First-principles data

| Crystal | Symmetry | System | Functional | Remark | Result |
|---|---|---|---|---|---|
| MgAgF4 (001) surface | P2_1/c, No. 14 | 13.5 Å thick | DFT (PBEsol) | - | electronic DOS in a window of about ±0.2 eV centered on the Fermi energy 0.543 states/eV per atom |
| MoRu2Al | - | slab model of the (110) surface, thickness t ≈ 8 Å | r2SCAN meta-GGA | - | electronic DOS in a window of about ±0.2 eV centered on the Fermi energy 0.734 states/eV per atom |
| UCuGe | P-6m2 | (11-20) surface, 8.2 Å film | DFT (PBEsol) | - | electronic DOS in a window of about ±0.2 eV centered on the Fermi energy 2.551 states/eV per atom; spin polarization near the Fermi level 68.68 %; highest spin magnetic moment among all atomic sites 2.217 μB |
| Ti2Pd3 (100) surface | Cmcm, No. 63 | 21.1 Å thick | DFT (PBEsol) | - | electronic DOS in a window of about ±0.2 eV centered on the Fermi energy 1.114 states/eV per atom |
| Pt5Al | P4/mmm, No. 123 | - | mBEEF | - | electronic DOS in a window of about ±0.2 eV centered on the Fermi energy 1.091 states/eV per atom |
| VMo2B2 (101) surface | P4/mbm, No. 127 | 8.2 Å thick | DFT-LDA | - | electronic DOS in a window of about ±0.2 eV centered on the Fermi energy 0.557 states/eV per atom |
| PdPtSb2 (10-10) surface | P-3m1, No. 164 | 7.1 Å thick | r2SCAN+SOC | - | electronic DOS in a window of about ±0.2 eV centered on the Fermi energy 0.667 states/eV per atom |
| YFe4Sn6 | I-42m | (001) surface, 9.4 Å film | HSE06 hybrid DFT | - | electronic DOS in a window of about ±0.2 eV centered on the Fermi energy 0.318 states/eV per atom; spin polarization near the Fermi level 1.64 %; highest spin magnetic moment among all atomic sites 3.053 μB |
| CoPd3Ni4 (100) surface | I4/mmm, No. 139 | 9.2 Å thick | DFT (PBEsol) | - | electronic DOS in a window of about ±0.2 eV centered on the Fermi energy 1.433 states/eV per atom; spin polarization near the Fermi level -72.61 %; highest spin magnetic moment among all atomic sites 2.046 μB |
| manganese aluminum (110) surface | Pm-3m, No. 221 | 10.3 Å thick | mBEEF | - | electronic DOS in a window of about ±0.2 eV centered on the Fermi energy 0.532 states/eV per atom; spin polarization near the Fermi level -37.02 %; highest spin magnetic moment among all atomic sites 3.850 μB |
| La8PdSn2 | C2/m | (001) surface, 6.4 Å film | r2SCAN meta-GGA | - | electronic DOS in a window of about ±0.2 eV centered on the Fermi energy 1.052 states/eV per atom |
| La6ZnIn (100) surface | I4/mmm, No. 139 | 5.3 Å thick | DFT (PBEsol) | - | electronic DOS in a window of about ±0.2 eV centered on the Fermi energy 1.665 states/eV per atom |
| SnAsSe3 | P6_3mc, No. 186 | isolated sheet, 1-layer | r2SCAN meta-GGA | - | electronic DOS in a window of about ±0.2 eV centered on the Fermi energy 0.485 states/eV per atom |
| Pt7Sn3 (110) surface | C2/m, No. 12 | 7.6 Å thick | r2SCAN meta-GGA | - | electronic DOS in a window of about ±0.2 eV centered on the Fermi energy 0.442 states/eV per atom |
| Pt3Cu4 (100) surface | C2/m, No. 12 | 5.2 Å thick | r2SCAN meta-GGA | - | electronic DOS in a window of about ±0.2 eV centered on the Fermi energy 0.681 states/eV per atom |
| SrAuZn2Sn (100) surface | I4mm, No. 107 | 4.4 Å thick | HSE06 hybrid DFT | - | electronic DOS in a window of about ±0.2 eV centered on the Fermi energy 0.266 states/eV per atom |
| ordered WSi1.5Ge0.5 (010) surface | Amm2, No. 38 | 6.9 Å thick | DFT (PBEsol) | doubtful | electronic DOS in a window of about ±0.2 eV centered on the Fermi energy 0.650 states/eV per atom |
| V7Rh (100) surface | I4/mmm, No. 139 | 6.3 Å thick | r2SCAN meta-GGA | - | electronic DOS in a window of about ±0.2 eV centered on the Fermi energy 1.282 states/eV per atom |
| Nb4B2SnGe (11-20) surface | P-6m2, No. 187 | 8.2 Å thick | HISS | - | electronic DOS in a window of about ±0.2 eV centered on the Fermi energy 0.310 states/eV per atom |
| CrIr5 | Cmmm | (010) surface, 5.7 Å film | HSE12 | - | electronic DOS in a window of about ±0.2 eV centered on the Fermi energy 0.592 states/eV per atom; spin polarization near the Fermi level 22.48 %; highest spin magnetic moment among all atomic sites 2.983 μB |
| Nb5Mn | P4/mmm, No. 123 | - | r2SCAN meta-GGA | - | electronic DOS in a window of about ±0.2 eV centered on the Fermi energy 0.923 states/eV per atom |
| Rh3Sn | I4/mmm | - | DFT (PBEsol) | - | electronic DOS in a window of about ±0.2 eV centered on the Fermi energy 1.298 states/eV per atom; average vF 2.045 10⁵ m/s |
| CuIn3 (110) surface | P2_1/m, No. 11 | 3.5 Å thick | HSE06 hybrid DFT | - | electronic DOS in a window of about ±0.2 eV centered on the Fermi energy 0.356 states/eV per atom |
| ZrGa2Al3 (001) surface | C2/c, No. 15 | 15.6 Å thick | TM | - | electronic DOS in a window of about ±0.2 eV centered on the Fermi energy 0.289 states/eV per atom |